First-principles data

Task: estimate the HSE03 result for Sb incorporated on the Mo sublattice (Sb_Mo) in hexagonal ordered W0.5Mo0.5SSe (space group P-6m2) (1 in 4) (remark: doubtful).
Answer: net magnetic moment of the simulation cell (spin only) 0.500 Bohr magnetons and maximum atom-resolved spin moment 0.115 Bohr magnetons

Q: What does rVV10 give for neutral interstitial Cu (Cu_i) in orthorhombic BaThBr6 (space group Pmma) (32-atom cell)?
A: The net magnetic moment of the simulation cell (spin only) is 1 Bohr magnetons and the maximum atom-resolved spin moment is 0.202 Bohr magnetons.

Task: estimate the DFT-PBEsol result for a neutral Hf-site vacancy (V_Hf) in orthorhombic HfSnO4 (space group Cmmm) (24-atom cell).
Answer: net magnetic moment of the simulation cell (spin only) 3.937 Bohr magnetons and maximum atom-resolved spin moment 0.595 Bohr magnetons

Q: What does vdW-DF-cx give for Ti incorporated on the Nb sublattice (Ti_Nb) (site 2 of 2) in monoclinic LaYNb2O8 (space group C2) (1 in 4) (remark: doubtful)?
A: The net magnetic moment of the simulation cell (spin only) is 0.001 Bohr magnetons and the maximum atom-resolved spin moment is 0.001 Bohr magnetons.

Task: estimate the DFT-PBEsol result for Co substituting for Fe in epsilon-FeSi (space group P213) (1 in 16).
Answer: net magnetic moment of the simulation cell (spin only) 1.001 Bohr magnetons and maximum atom-resolved spin moment 0.286 Bohr magnetons

Q: What does DFT-PBE give for Zn incorporated on the Ni sublattice (Zn_Ni) (site 1 of 2) in rhombohedral InSbNi2O6 (space group R3) (12.5% Zn) (remark: not the ground state)?
A: The net magnetic moment of the simulation cell (spin only) is 14 Bohr magnetons and the maximum atom-resolved spin moment is 1.579 Bohr magnetons.

Q: What does PBE+D3(BJ) give for a neutral Si-site vacancy (V_Si) (site 3 of 4) in monoclinic GeSi2N4 (space group Pm) (28-atom cell) (remark: doubtful: the moment doesn't fit the electron count, so bands are partly filled on this k-mesh)?
A: The net magnetic moment of the simulation cell (spin only) is 2.561 Bohr magnetons and the maximum atom-resolved spin moment is 0.636 Bohr magnetons.

Task: estimate the DFT-r2SCAN result for Pb incorporated on the In sublattice (Pb_In) (site 2 of 2) in monoclinic ordered In0.4Ga0.2Al0.4P (space group Cm) (1 in 6) (remark: doubtful).
Answer: net magnetic moment of the simulation cell (spin only) 1 Bohr magnetons

Q: What does DFT-PBE give for a neutral N vacancy (site 4 of 8) in SiGe5N8 (space group Pm) (28-atom cell) (remark: doubtful)?
A: The net magnetic moment of the simulation cell (spin only) is 0.279 Bohr magnetons and the maximum atom-resolved spin moment is 0.072 Bohr magnetons.

Task: estimate the DFT-PBE result for Ni incorporated on the Mn sublattice (Ni_Mn) (site 1 of 2) in monoclinic SrMn2O4 (space group C2/c) (1 in 8).
Answer: net magnetic moment of the simulation cell (spin only) 3 Bohr magnetons and maximum atom-resolved spin moment 2.969 Bohr magnetons

Q: What does r2SCAN+rVV10 give for As incorporated on the S sublattice (As_S) (next to 3 W) in trigonal ordered W0.5Mo0.5STe (space group P3m1) (25% As) (remark: doubtful: the moment doesn't fit the electron count, so bands are partly filled on this k-mesh)?
A: The net magnetic moment of the simulation cell (spin only) is 0.635 Bohr magnetons and the maximum atom-resolved spin moment is 0.242 Bohr magnetons.

Q: What does r2SCAN+rVV10 give for N incorporated on the S sublattice (N_S) in 2H-stannic sulfide (space group P-3m1) (under +1.6% of biaxial strain in the (0001) plane, 1 in 18)?
A: The net magnetic moment of the simulation cell (spin only) is 1 Bohr magnetons and the maximum atom-resolved spin moment is 0.735 Bohr magnetons.